Simulation summary

crystal	symmetry	case	functional	remark	result
tetragonal Mn-Pt-Ni compound MnPt5Ni6	P4/mmm	-	r2SCAN	doubtful: two programs disagree under PBEsol	magnetization M 0.90 μB per atom
rhombohedral tantalum molybdenum vanadium carbide (Ta2MoVC4)	R-3m	+1% biaxial strain in the (0001) plane	PBEsol	-	mean density of states in a window of roughly ±0.2 eV centred on EF 0.359 states/eV per atom; ΔE vs. the undeformed cell 3.853 meV/atom; mean in-plane normal stress in the tension-positive convention 6.232 GPa
wurtzite AlP	-	-	r²SCAN+D3(BJ)	-	E − EZB 5.31 meV/atom
Na2TaNbO6	Fm-3m	-	GW (G0W0@PBE)	-	theoretical Eg^dir 2.858 eV